Crystal & Space group & System & Functional & Remark & Result \\
\hline
gas-phase dissociative electron attachment e⁻ + InH3(OMe2) → InH2(OMe2) + H⁻ & - & - & ωB97M-V//ωB97X-D3(BJ) & not checked against measurements & thermochemical threshold at 0 K 2.40 eV \\
Ca1 Ir3 Si7 & R$\bar{3}$c, #167 & r²SCAN geometry & r2SCAN+SOC + Boltzmann transport with a constant mean free path & the same calculation in r2SCAN missed its lab check & ordinary Hall coefficient R$_{0}$ at 295 K in a weak field parallel to a (negative for electron-like carriers) 2.79 ×10⁻¹⁰ m³/C; ordinary weak-field Hall coefficient at 295 K with the field along the c axis (negative for electron-like carriers) 6.73 ×10⁻¹⁰ m³/C; ordinary Hall effect (OHE) coefficient averaged over orientations at 295 K (weak field, negative for electrons) 4.10 ×10⁻¹⁰ m³/C \\